Task: estimate the AM05 result for WIr2 (space group C2/m).
Answer: mean density of states in a window of roughly ±0.2 eV centred on EF 0.834 states/eV per atom

Task: estimate the LAK result for Ti (space group R-3m) (+1.6% uniaxial strain along [1-100]).
Answer: mean density of states in a window of roughly ±0.2 eV centred on EF 1.030 states/eV per atom and ⟨vF⟩ 3.060 10⁵ m/s

Task: estimate the DFT (r2SCAN) result for α-MoB (P = 2 GPa).
Answer: mean density of states in a window of roughly ±0.2 eV centred on EF 0.309 states/eV per atom

Task: estimate the MS0 result for CoO (space group P42/mmc, tetragonal).
Answer: mean density of states in a window of roughly ±0.2 eV centred on EF 0.625 states/eV per atom, ⟨vF⟩ 1.531 10⁵ m/s, spin polarization P close to the Fermi level -94.46 % and largest single-site spin moment (m_max) 1.033 Bohr magnetons
Experimentally, CoO (NaCl type, Fm-3m) has an ordered moment of 3.8 μB (for Co, extrapolated to 0 K).

Task: estimate the TM result for TaZn3 (space group P-6m2, hexagonal).
Answer: mean density of states in a window of roughly ±0.2 eV centred on EF 0.517 states/eV per atom and ⟨vF⟩ 5.147 10⁵ m/s

Q: What does HSE03 give for Zr5Mo2 (space group I4/mmm)?
A: The mean density of states in a window of roughly ±0.2 eV centred on EF is 0.998 states/eV per atom.

Q: What does vdW-DF3-opt1 give for η-AuSn4 (space group Ccce, orthorhombic) (+4.5% [010]/[001] shear strain)?
A: The mean density of states in a window of roughly ±0.2 eV centred on EF is 0.456 states/eV per atom.

Q: What does LDA (VWN) give for Zr5Ni4Al (space group P4/m, tetragonal)?
A: The mean density of states in a window of roughly ±0.2 eV centred on EF is 0.720 states/eV per atom.